Simulation summary

Task: estimate the r²SCAN result for an O atom (neighbours Zn at 2.03 Å (which has 5 O), Zn at 2.09 Å (4 O), In at 2.15 Å (5 O), In at 2.27 Å (5 O); 2.82 Å from the defect) at an O vacancy (charge +1; the missing O was bonded to 3 In and 1 Ga; nearest metals In at 2.1 Å, In at 2.3 Å, Ga at 2.3 Å, In at 2.5 Å and Ga at 3.4 Å) in InGaZnO4 in the amorphous state (remark: a learned potential made the glass; it may ionize in a larger cell; this form is never the stable one in HSE06).
Answer: s-channel spin population in the atom's projector augmented-wave sphere 0.006 electrons and p component of the local spin magnetization in the PAW sphere 0.033 electrons